layer of (100)-oriented o-Hf₀.₅Zr₀.₅O₂ with an amorphous SiO₂ underlayer, Hf atom (bonded to 6 O at 1.96 to 2.81 Å and 1 H at 1.99 Å; bonded to the added H; 1.2 Å into the orthorhombic Hf0.5Zr0.5O2 from the interface) at an O vacancy with added 2 H (charge +2; 0.7 Å into the amorphous SiO2 from the interface) in a stack / HSE06 (remark: one small model of the interface; the alloy is an ordered stand-in; includes a wider rearrangement of the stack) / hafnium partial atomic charge (IAO scheme, ground state): 1.52 e